Computed values

With transition-state theory on HSE06-D3(BJ)//r2SCAN+rVV10, we obtain for the reaction O-H* + Ru(EtCp)2 → O-Ru(EtCp)* + EtCpH (Ru(EtCp)2 = bis(ethylcyclopentadienyl)ruthenium) at a full inhibitor layer of (dimethylamino)trimethylsilane (bound by SiMe3(NMe2) + H* → SiC3H9* + C2H7N; 2.8 per nm²), less one molecule per cell, on amorphous SiO$_2$ surface bearing 4.1 OH groups per nm² (in-plane cell area 1.45 nm², pressure of the gas 10 Pa) (remark: not checked against measurements; one patch of a glass that a learned potential made; the slab has a lower form; with estimated vibrations) a Arrhenius activation energy of the reaction from the adsorbed state (250 °C) of 2.83 eV, a log10 of the rate constant of the reaction from the adsorbed state in s⁻¹ (250 °C) of -16.2, a log10 of the reverse rate constant in s⁻¹ (250 °C) of 3.5, a Arrhenius activation energy of desorption of the gaseous product (250 °C) of 1.01 eV, a log10 of the rate constant of desorption of the gaseous product in s⁻¹ (250 °C) of 8.0 and a log10 of the reaction probability per collision (250 °C) of -27.4.